When Nd6TaO12 [P-1] is calculated with Meep, on r2SCAN with the gap of HSE06, the wire-grid extinction ratio at 193 nm is 14.0 dB and the wire-grid transmittance at 193 nm is 30 %.
We ran Boltzmann equation in r2SCAN, with S's mass set to 79 on tetragonal EuGeLi2S4 [I-42m] (temperature: 300, mass of: S, mass: 79.0) and found that its mean width of the phonons, as a share of their frequency, at 300 K by the Boltzmann equation in r2SCAN, with one element's mass changed is 1.82 %, its share of the lattice thermal conductivity that is tunnelling between modes at 300 K by the Boltzmann equation in r2SCAN, with one element's mass changed is 4.24 %, its share of the heat-carrying phonons' scattering that is by four-phonon collisions at 300 K by the Boltzmann equation in r2SCAN, with one element's mass changed is 9.9 % and its free path beyond which half of the heat is carried at 300 K by the Boltzmann equation in r2SCAN, with one element's mass changed is 17.5 nm.
We ran r²SCAN on trigonal BaCrO6Re [P312] and found that its largest atomic moment is 2.31 μB, its magnetisation is 0.00 T and its lead of parallel spins over the best other order is -6 meV per magnetic atom.
When orthorhombic MoTi3 [Cmcm] is calculated with r²SCAN, the ratio of the second-greatest to the greatest of the three principal plasma energies is 1, the share of sunlight that a flat surface absorbs is 37 %, the transmittance of daylight through a film 10 nm thick is 25 %, the plasmonic quality −ε1/ε2 at 633 nm is 0.16, the reflectance at 633 nm is 57 % and the contrast of the reflectance between polarisations at 633 nm is 5 points.
When rhombohedral Ca4CdS5 [R3m] is calculated with r²SCAN, the formation energy is -1.86 eV per atom.
When orthorhombic MoWZr(1 2 1) surface [Imma] is calculated with r²SCAN, the work function is 3.87 eV.
When RaCo2(PO4)2 [P-3] is calculated with r2SCAN+U, the volume is 15.9 Å³ per atom.
When rhombohedral O3SnZr [R3m] is calculated with r²SCAN, the shear modulus is 47 GPa and the Young's modulus is 126 GPa.
When cubic InIr(2 2 1) surface [Pm-3m] is calculated with r²SCAN, the surface energy is 1.36 J/m².
We ran r2SCAN+U on tetragonal Ba3FeMoO7 [I4mm] and found that its lowest optical vibration at Γ is 12 cm⁻¹.
When the (100) surface of Co7Al3 [C2/m] is calculated with r²SCAN, the surface energy is 2.42 J/m².
We ran derived from AMSET without the carriers' screening of phonons (r2SCAN's bands fitted to HSE06's, with spin-orbit coupling), and from the phonons' Boltzmann equation (r2SCAN) on LiBO2 [I-42d] and found that its peak figure of merit with electrons at 300 K for the calculated lattice is 0.0029.
We ran r²SCAN on double perovskite La2LiO6Ru and found that its lowest optical vibration at Γ is 75 cm⁻¹.
When monoclinic FLi2NiO2 [C2/m] is calculated with r2SCAN+U, the volume is 8.2 Å³ per atom.
We ran r2SCANh on monoclinic ordered MgSiAs1.5P0.5 [C2] and found that its net magnetic moment is 0.00 μB per atom.
We ran r²SCAN on cubic Ag2MgSn(3 3 1) surface [Fm-3m] and found that its surface energy is 0.52 J/m².
When CdInAsS [R3m] is calculated with HSE, the calculated least direct gap is 0.89 eV.
When monoclinic MgNiO6Si2 [C2/c] is calculated with r2SCAN+U, the free path beyond which half of the heat is carried at 300 K by the Boltzmann equation in r2SCAN+U is 58.1 nm and the share of the heat-carrying phonons' scattering that is by four-phonon collisions at 300 K by the Boltzmann equation in r2SCAN+U is 4.0 %.
When Zn5Te4Se [I-4] is calculated with r²SCAN, the formation energy is -0.62 eV per atom.
When Ca2Ti3O8 [C2/m] is calculated with r2SCAN+U+rVV10, the lattice thermal conductivity along a at 300 K by the Boltzmann equation in r2SCAN+U is 4.95 W/(m K), the lattice thermal conductivity along b at 300 K by the Boltzmann equation in r2SCAN+U is 5.21 W/(m K), the lattice thermal conductivity along c at 300 K by the Boltzmann equation in r2SCAN+U is 6.07 W/(m K), the share of the heat-carrying phonons' scattering that is by four-phonon collisions at 300 K by the Boltzmann equation in r2SCAN+U is 8.4 %, the free path beyond which half of the heat is carried at 300 K by the Boltzmann equation in r2SCAN+U is 32.8 nm and the mean lattice thermal conductivity with one isotope of each element at 300 K by the Boltzmann equation in r2SCAN+U is 5.36 W/(m K).
We ran r²SCAN on monoclinic Mg2Nd5 [C2/c] (remark: 4f moments left out) and found that its net magnetic moment is 0.00 μB per atom.
When monoclinic CO5Ti4 [C2/m] is calculated with r2SCAN+rVV10, the net magnetic moment is 0.00 μB per atom.
We ran optB86b-vdW on orthorhombic barium dihydride and found that its net magnetic moment is 0.00 μB per atom.
We ran r2SCAN+rVV10 on monoclinic CTaV [P2/m] and found that its ratio of the second-greatest to the greatest of the three principal plasma energies is 0.95, its share of sunlight that a flat surface absorbs is 45 %, its transmittance of daylight through a film 10 nm thick is 21 %, its plasmonic quality −ε1/ε2 at 633 nm is 0.00, its reflectance at 633 nm is 52 % and its contrast of the reflectance between polarisations at 633 nm is 3 points.